Calculated properties

| formula | symmetry | functional | result |
|---|---|---|---|
| Hf2CuGa | Amm2 | r2SCAN | number of electrons in occupied 5d states per Hf atom 3.0; E_F-referenced center of mass of the occupied Hf 5d partial DOS -1.87 eV; number of electrons in occupied 3d states per Cu atom 9.6; E_F-referenced center of mass of the occupied Cu 3d partial DOS -3.58 eV; number of electrons in occupied 4s states per Ga atom 1.1; E_F-referenced center of mass of the occupied Ga 4s partial DOS -6.97 eV |
| AuGeTeO6 | C2/c | r2SCAN | number of electrons in occupied 5s states per Te atom 0.8; barycentre of the filled part of the Te 5s band referenced to the valence band edge E_v -11.04 eV; number of electrons in occupied 5p states per Te atom 1.3; barycentre of the filled part of the Te 5p band referenced to the valence band edge E_v -6.71 eV; number of electrons in occupied 2p states per O atom 5.0; barycentre of the filled part of the O 2p band referenced to the valence band edge E_v -4.08 eV |
| Fr3Rb2IO6 | C2/m | r2SCAN | number of electrons in occupied 4p states per Rb atom 6.0; barycentre of the filled part of the Rb 4p band referenced to the valence band edge E_v -10.06 eV; number of electrons in occupied 5p states per I atom 1.5; barycentre of the filled part of the I 5p band referenced to the valence band edge E_v -5.26 eV; number of electrons in occupied 2p states per O atom 5.2; barycentre of the filled part of the O 2p band referenced to the valence band edge E_v -1.58 eV |
| Dy3Ru2Ge3 | Cmcm | r2SCAN | number of electrons in occupied 4p states per Ge atom 2.9; E_F-referenced center of mass of the occupied Ge 4p partial DOS -2.93 eV |